Calculations on the ZnSiAs2(100) [I-42d]/Ge(100) [Fd-3m] heterojunction, coincidence cell 3 with HSE06 (remark: this method missed its lab check) yield a valence offset (film less substrate) of -0.38 eV and a conduction offset (film less substrate) of 0.60 eV.
With r2SCAN+rVV10, we obtain for Pb(111) on B-ended TaB2(0001) (aluminium diboride structure) a work of separation of 1.33 J/m², a work of adhesion (at most twice the metal's surface energy) of 0.93 J/m², a contact angle of 0 degrees and a spacing of 2.56 Å.